Crystal & Space group & Case & Method & Only stable charge [e] \\
\hline
AlGa$_7$As$_8$ & F$\bar{4}$3m, #216 & boron incorporated on the gallium sublattice (BGa), ordered alloy, Wyckoff position 4a, coordinated by 4 As at an average distance of 2.46 Å & DD-RSH-CAM & 0.00 \\